DFT results

| Compound | Symmetry | Case | Functional | Result |
|---|---|---|---|---|
| Ir3Ge7 | #229 | -0.5% [001] uniaxial strain | r2SCAN | electronic density of states near the Fermi level (within about 0.4 eV) 0.161 states/eV per atom; E_strain 0.350 meV atom⁻¹; uniaxial stress (tension positive) -1.213 GPa |
| ScInGa2S6 | R3 | - | PBEsol | volume 20 Å³ per atom |